DFT results

Ti4S7Se (R3m, rhombohedral) by GGA-PBE → lowest zone-center optical phonon frequency (negative if imaginary) 38.42 cm-1
SiGe (P-6m2, hexagonal), biaxially strained by +2.4% in the (10-10) plane by DFT-LDA → lowest zone-center optical phonon frequency (negative if imaginary) 56.72 cm-1
MgCo6Si6 (P6/mmm, hexagonal) by PET-OMat-S (machine-learned potential) → lowest zone-center optical phonon frequency (negative if imaginary) -107.3 cm-1
anatase-type SnO2, +2.4% biaxial strain in (001), no Poisson relaxation by revPBE+D3(BJ) → lowest zone-center optical phonon frequency (negative if imaginary) 133.2 cm-1, average high-frequency dielectric constant 4.466, static refractive index n(0) averaged over directions 2.113; vs expt.: unstrained SnO2 (rutile, P42/mnm): electronic permittivity 3.9, refractive index 2 (approximate)
WVS4 (P-6m2, hexagonal) by rev-vdW-DF2 → lowest zone-center optical phonon frequency (negative if imaginary) 31.82 cm-1
Li3PS4 (I-42m, tetragonal), at 2.5 GPa by GGA-PBE → lowest zone-center optical phonon frequency (negative if imaginary) 91.53 cm-1
Ga3P2Sb (P3m1, trigonal) by GGA-PBE → lowest zone-center optical phonon frequency (negative if imaginary) 46.38 cm-1
La2SbF2Cl (P4mm, tetragonal) by PET-MAD-S 1.6 (machine-learned potential) → lowest zone-center optical phonon frequency (negative if imaginary) 57.73 cm-1
Be12Ni (I4/mmm, tetragonal) by r²SCAN → lowest zone-center optical phonon frequency (negative if imaginary) 116.6 cm-1
4H-SiC by EDIP (force field) → lowest zone-center optical phonon frequency (negative if imaginary) 205.9 cm-1
LaAlSi (I4_1md, tetragonal), biaxially strained by +2% in the (001) plane by PBEsol+D3(BJ) → lowest zone-center optical phonon frequency (negative if imaginary) 114.1 cm-1
Na2Ta2O3S3 (R3, rhombohedral) by SevenNet-l3i5 (machine-learned potential) → lowest zone-center optical phonon frequency (negative if imaginary) -54.91 cm-1
C, atomically thin sheet, uniaxially strained in-plane by +4.8%, normal to a shortest lattice vector by PET-OMAD-S (machine-learned potential) → lowest zone-center optical phonon frequency (negative if imaginary) 885.0 cm-1
Li2Pd3SC8 (R-3m, rhombohedral) by MACE-MPA-0 (machine-learned potential) (remark: doubtful: it relaxed to a cell whose proportions differ from the given one's by over 8%) → lowest zone-center optical phonon frequency (negative if imaginary) -297.7 cm-1
anticotunnite Rb2S by GGA-PBEsol → lowest zone-center optical phonon frequency (negative if imaginary) 30.71 cm-1, average high-frequency dielectric constant 3.672, static refractive index n(0) averaged over directions 1.916
ZnTiCl6 (R-3, rhombohedral) by PET-MAD-S 1.6 (machine-learned potential) → lowest zone-center optical phonon frequency (negative if imaginary) 28.15 cm-1